According to PBEsol, LiRuIn2 in No. 225 (+4.5% (110) biaxial strain) (remark: without LO-TO splitting) has a highest zone-center phonon of 371 cm-1.